Calculations on Mo substituting for Nb (site 1 of 2) in ZrNb2WN4 (space group P3m1) (1 in 8) with vdW-DF3-opt1 yield a density of states within about 0.4 eV of the Fermi level of 0.322 states/eV per atom. Calculations on Sb substituting for Al (site 1 of 3) in MoAl5 (space group P6322) (1 in 30) with DFT-HSE06 yield a density of states within about 0.4 eV of the Fermi level of 0.184 states/eV per atom.